Crystal	System	Functional	Remark	log10 k_fwd (k_fwd in s⁻¹, adsorbed reactant) at 250 °C
non-crystalline SiO₂ with 4.1 surface OH groups per square nanometer	reaction O-H* + Ru(dmbd)(CO)3 → O-Ru(CO)3(dmbd·H)* (Ru(dmbd)(CO)3 = tricarbonyl(2,3-dimethylbutadiene)ruthenium) at a full inhibitor layer of bis(dimethylamino)dimethylsilane (bound by SiMe2(NMe2)2 + H* → SiC4H12N* + C2H7N; 2.1 per nm²), less one molecule per cell,, 1.45 nm² surface unit cell, gas-phase pressure of 10 Pa	transition-state theory on ωB97M-V//r2SCAN+rVV10	not checked against measurements; one patch of a glass that a learned potential made; the reference layer relaxed to a lower form; the slab has a lower form; with estimated vibrations	-9.4